According to r²SCAN, interstitial H neighboring interstitial O in 4H-SiC (4H polytype, charge -1, Cs symmetry, local vibrational mode: the 2nd highest of 4) (remark: the structure may be metastable in r2SCAN) has a share of the mode's kinetic energy (on the defect's H) of 0.94 and an angle of the motion from the c axis (for the defect's H) of 89 degrees.

According to rev-vdW-DF2, the elementary step NH$_{3}$* + O* ⟶ NH$_{2}$* + OH* on O-precovered Ru(0001) at 5.9 O per nm² (supercell area of 1.02 nm²) has a N-H distance in the transition state (breaking bond) of 2.28 Å, a H-O distance in the transition state (forming bond) of 0.99 Å, a magnitude of the transition state's imaginary frequency (rigid slab) of 129 cm-1, a net Bader charge on the adsorbate in the transition state of -0.70 e and a zero-point correction to the forward barrier of -0.10 eV.